| Compound | Symmetry | System | Functional | Result | observed |
|---|---|---|---|---|---|
| triclinic C$_8$H$_7$BrO$_2$Ru | P$\bar{1}$ | at 2 GPa | HSEsol | calculated minimum direct energy gap 3.704 eV | - |
| Sr3MoO6 | P21/c | +2% biaxial strain in the (100) plane | PBEsol | calculated minimum direct energy gap 2.482 eV | - |
| tetragonal RbMg$_4$As$_3$ | P4/mmm | same cell size and shape as RbMg$_4$Sb$_3$ | HSE06 | calculated minimum direct energy gap 1.621 eV; hole effective mass m$_h$* harmonically averaged over directions 0.753 m₀ | - |
| triclinic Cs$_2$SnPbSe$_6$ | P1 | - | MN15 | calculated minimum direct energy gap 2.583 eV | - |
| Cs2K2HfS4 | C222 | - | HSE06 | calculated minimum direct energy gap 3.553 eV | - |
| Sr2Ta2O7 | Cmc21 | -0.75% uniaxial strain along [010] | HSE06 | calculated minimum direct energy gap 4.428 eV | unstrained Sr2Ta2O7 (Cmcm): band gap 4.55 eV (powder) |
| tetragonal MgCd$_3$O$_4$ | P$\bar{4}$m2 | - | PBEsol | calculated minimum direct energy gap 0.157 eV | - |
| scheelite-type zirconium silicate | - | at 12 GPa | GLLB-SC | calculated minimum direct energy gap 7.740 eV | - |